Simulation summary

We ran r2SCAN+rVV10 on Rb2PtCl4 (P4/mmm) and found that its calculated min. direct gap (incl. SOC) is 1.95 eV. We ran r2SCAN meta-GGA on LaBiO2Se (P21/m) and found that its calculated min. direct gap (incl. SOC) is 2.35 eV. We ran r2SCAN meta-GGA on K$_2$LiSbO$_4$ (I-4, No. 82) and found that its calculated min. direct gap (incl. SOC) is 3.61 eV. We ran r2SCAN meta-GGA on CrTlNaO4 (P21/m, monoclinic) and found that its calculated min. direct gap (incl. SOC) is 3.06 eV.